crystal  space group  system  theory  ΔE_sub [eV]
In2Sc3Y3N8  No. 6  Pb_In (site 1 of 2), site fraction 1/4  r2SCAN+rVV10  2.36